At the HSE level, HgPtRb2 (space group P-3m1, no. 164) shows a calculated energy gap of 0.00 eV. According to r²SCAN, Mn2Ga2C (space group P63/mmc) has a V/N of 12.6 Å^3/atom. According to r2SCAN+rVV10, VZrTe4 (space group Pnma, no. 62) has a formation energy of -0.69 eV per atom. At the r²SCAN level, WLiSbO6 (space group P312, no. 149) shows a calculated minimum direct energy gap of 2.77 eV. At the r²SCAN level, Nb3Ga2 (space group P4/mbm) shows a ρ_calc of 8.30 g/cm3, an energy relative to competing phases of -34 meV atom⁻¹, an E_coh per atom of 5.44 eV per atom and a Fermi-level density of states of 0.37 per eV per atom. At the r²SCAN level, Th2Rh2Ga (space group Immm) shows a formation energy of -0.89 eV per atom. According to r2SCAN+DMFT at 600 K with J = 0.5 eV and a fixed double counting, Mo2Fe3Si (space group P63/mmc) (j: 0.5, double counting: fixed, bands: r2scan, kelvin: 600) has a share of the density of states projected onto magnetic ions at the poorer gap edge in dynamical mean-field theory (0 if there is no gap or a wide band sets it) of 0.00 %. According to r²SCAN, MoNbSrKO6 (space group Fddd, no. 70) has a compression modulus of 189 GPa.